Computed values

BaP3 (P21/c) / r2SCAN+rVV10 / band gap pressure coefficient: -46.6 meV/GPa / computed hydrostatic deformation potential of the gap (dE_g/dlnV): 2.07 eV / computed dE_g^dir/d ln V: 2.01 eV / bulk modulus (K): 44.5 GPa
tetragonal BaCu2Ge2 (barium copper germanide) (I4/mmm) / r2SCAN / interband ε_2 at 0.5 eV: 22 / interband ε_2 at 0.75 eV: 17 / interband ε_2 at 1 eV: 11 / interband ε_2 at 1.25 eV: 8.7 / interband ε_2 at 1.5 eV: 8.0 / interband ε_2 at 2 eV: 16
hexagonal Ti6Bi2As (titanium bismuth arsenide) (P-62m) / r2SCAN / shear modulus: 45.6 GPa / Young's modulus (Y): 121 GPa / Poisson ratio: 0.32 / density: 7.71 g cm⁻³ / bulk modulus (K): 114 GPa / Ranganathan–Ostoja-Starzewski anisotropy index: 0.26
tetragonal Hf2CoNiIr2Al2 (P-4m2) / r2SCAN (remark: metallic, and in good metals electrons carry most of the heat) / Pugh ratio (K/G): 2.72 / longitudinal speed of sound: 4.82 km/s / shear sound velocity: 2.40 km/s / Debye velocity: 2.69 km/s / Debye temperature T_D: 326 K / κ_L,min: 0.89 W/mK